Computed values

At the rVV10 level, Pb3O4 (trilead tetraoxide) (space group No. 14) shows a computed energy gap of 1.81 eV. When Pb3O4 (red lead, P42/mbc) is measured, the band gap is 2.14 eV.
According to hybrid DFT (HSE06), CuSc3O6 (space group No. 2) has a computed energy gap of 2.17 eV.
At the r2SCAN+rVV10 level, AgCuBeGeS4 (space group No. 82) shows a computed energy gap of 0.87 eV.
According to vdW-DF2, Hg2SSe (space group P-4m2) has a computed energy gap of 0.00 eV.